Computed values

Q: What does DFT (PBEsol) give for fcc Zn (0 0 1) (9.6 Å film) (remark: doubtful)?
A: The distance between the film's outermost nuclei is 7.753 Å.